First-principles data

With DFT (r2SCAN), we obtain for SrF<sub>2</sub> (space group Fm-3m) (CaF2-type, under pure shear stress on (001) along [100]) (remark: this method missed its lab check; in r2SCAN an instability sets in before the peak) a τ<sub>ideal</sub> (true shear stress, first peak) of 10.2 GPa and a normalized ideal shear strength τ<sub>max</sub>/G of 0.309.
Calculations on VAl<sub>3</sub> (space group I4/mmm) (D0₂₂, (010)[100] shear, other stress components relaxed) with DFT (PBEsol) (remark: the same calculation in r2SCAN missed its lab check) yield a τ<sub>ideal</sub> (true shear stress, first peak) of 23.5 GPa.
With HSE06 on r²SCAN geometries, we obtain for an ordered alloy formed by replacing 1 out of every 8 In atoms with Cd in InP (space group F-43m) (neutral In<sub>7</sub>CdP<sub>8</sub> supercell, space group F-43m, (111)[11-2] shear, all other stress components relaxed) (remark: not checked against measurements; another distortion may set in much earlier; earlier instabilities weren't tested) a theoretical shear strength estimated at the r2SCAN peak-stress strain of 5.06 GPa.
With DFT (r2SCAN), we obtain for InAs (space group F-43m) ((111)[11-2] shear at a constant hydrostatic pressure of 4 GPa, other stress components relaxed, stress and strain relative to the hydrostatic state) (remark: not checked against measurements) a τ<sub>ideal</sub> (true shear stress, first peak) of 3.07 GPa and a γ<sub>eng</sub> at τ<sub>peak</sub> of 31.5 %.
With DFT (PBEsol), we obtain for MgF<sub>2</sub> (space group P4<sub>2</sub>/mnm) (rutile-type structure, shear on (010) along [001], other stresses relaxed) (remark: the same calculation in r2SCAN missed its lab check) a τ<sub>ideal</sub> (true shear stress, first peak) of 12.7 GPa.
With DFT (r2SCAN), we obtain for an ordered alloy formed by replacing 1 out of every 8 N atoms with Sb in AlN (space group P6<sub>3</sub>mc) (wurtzite, charge-neutral Al<sub>8</sub>N<sub>7</sub>Sb supercell, space group P3m1, (10-10)[-12-10] shear, other stress components relaxed) (remark: not checked against measurements; earlier instabilities weren't tested) a τ<sub>ideal</sub> (true shear stress, first peak) of 9.75 GPa, a γ<sub>eng</sub> at τ<sub>peak</sub> of 19.2 % and a change in ideal shear strength relative to the pure host of -51.0 %.
With RPBE, we obtain for NbAl<sub>3</sub> (space group I4/mmm) (D0₂₂, (010)[100] shear, other stress components relaxed) (remark: the same calculation in r2SCAN missed its lab check) a τ<sub>ideal</sub> (true shear stress, first peak) of 22.5 GPa.
With DFT (r2SCAN), we obtain for Cu6Sn5 (space group C2/c) (η′-phase structure, axes b < c < a, β = 98°, in shear on (100) along [010], other stresses relaxed) (remark: this method missed its lab check; earlier instabilities weren't tested) a τ<sub>ideal</sub> (true shear stress, first peak) of 6.06 GPa.
Calculations on PtAl<sub>2</sub> (space group Fm-3m) (CaF2-type, under pure shear stress on (111) along [1-10]) with DFT (r2SCAN) (remark: this method missed its lab check; in r2SCAN an instability sets in before the peak) yield a τ<sub>ideal</sub> (true shear stress, first peak) of 3.23 GPa and a normalized ideal shear strength τ<sub>max</sub>/G of 0.081.
Calculations on an ordered alloy formed by replacing 1 out of every 8 Ga atoms with Cd in GaAs (space group F-43m) (neutral Ga<sub>7</sub>CdAs<sub>8</sub> supercell, space group F-43m, (111)[11-2] shear, all other stress components relaxed) with DFT (PBEsol) (remark: not checked against measurements; earlier instabilities weren't tested) yield a τ<sub>ideal</sub> (true shear stress, first peak) of 4.45 GPa, a γ<sub>eng</sub> at τ<sub>peak</sub> of 31.5 % and a change in ideal shear strength relative to the pure host of -11.7 %.
With RPBE, we obtain for AlAs (space group F-43m) (under a constant hydrostatic pressure of 8 GPa, in shear on (111) along [11-2], other stresses relaxed, stress and strain counted from the hydrostatic state) (remark: not checked against measurements) a τ<sub>ideal</sub> (true shear stress, first peak) of 4.04 GPa and a γ<sub>eng</sub> at τ<sub>peak</sub> of 28 %.
With RPBE, we obtain for MgAl<sub>2</sub>O<sub>4</sub> (space group Fd-3m) (spinel lattice, [-1-12] shear in the (111) plane, with all other stresses relaxed) (remark: the same calculation in r2SCAN missed its lab check; in r2SCAN an instability sets in before the peak) a τ<sub>ideal</sub> (true shear stress, first peak) of 17.1 GPa.